Calculated properties

bare TiN(100) versus amorphous SiO2 with 4.1 OH per nm², initial uptake of RuO4 after the inhibitor benzotriazole (100 Pa; a layer with a one-molecule gap in each cell wherever it stays), precursor at 10 Pa; transition-state theory on optB88-vdW//r2SCAN+rVV10 (no better than guessing on published processes) (remark: r2SCAN+rVV10 missed its lab check on sticking probabilities; first steps on ideal surfaces, not a film's selectivity; one patch of a glass that a learned potential made; the limits are for a further step that takes 1 s or no time; the slab has a lower form; this approach missed its lab check on selectivity; uptake on SiO2 is rough; uptake on TiN(100) is rough); lower-bound log₁₀ uptake-rate ratio, TiN(100)/SiO2, at 150 °C 2.0; lower-bound log₁₀ uptake-rate ratio, TiN(100)/SiO2, at 250 °C -0.9; lower-bound log₁₀ uptake-rate ratio, TiN(100)/SiO2, at 350 °C -0.7; upper-bound log10 uptake-rate ratio TiN(100)/SiO2 at 150 °C 14.1; upper-bound log10 uptake-rate ratio TiN(100)/SiO2 at 250 °C 3.3; upper-bound log10 uptake-rate ratio TiN(100)/SiO2 at 350 °C 4.8